Computed values

With transition-state theory on r2SCAN+rVV10 (no better than guessing on published processes), we obtain for the initial uptake of bis(ethylbenzene)molybdenum with no inhibitor on pristine Mo(110) against hydroxylated m-ZrO2(-111) carrying 4.5 μ-OH per nm² (gas-phase precursor at a pressure of 10 Pa) (remark: this method missed its lab check on sticking probabilities; first steps on ideal surfaces, not a film's selectivity; the limits are for a further step that takes 1 s or no time; this approach missed its lab check on selectivity; uptake on Mo(110) may be too high; uptake on ZrO2 is rough) a minimum log10 ratio of the uptake rate on Mo(110) to that on ZrO2 at 150 °C of 8.2, a minimum log10 ratio of the uptake rate on Mo(110) to that on ZrO2 at 250 °C of 7.7, a minimum log10 ratio of the uptake rate on Mo(110) to that on ZrO2 at 350 °C of 7.3, an upper end of the range of log10(rate on Mo(110) / rate on ZrO2) for uptake at 150 °C of 12.6, an upper end of the range of log10(rate on Mo(110) / rate on ZrO2) for uptake at 250 °C of 11.5 and an upper end of the range of log10(rate on Mo(110) / rate on ZrO2) for uptake at 350 °C of 10.5.